DFT results

Task: estimate the PBE result for Mn21Ge2C6 [Fm-3m, cubic].
Answer: net magnetic moment 0.7 μB/atom

Q: What does PBEsol give for In3Ga2AlP6 [C2, monoclinic]?
A: The mean distance from the P site to its 4 nearest neighbours is 2.453 Å.